gaseous AsH(NMe2)⁻, singlet, anion of: (dimethylamido)hydridoarsenic by ωB97X-D3(BJ) => As–H distance (center to ligand) 1.556 Å, internuclear separation R(As–N) 1.916 Å, bond angle ∠(H–As–N) 95 deg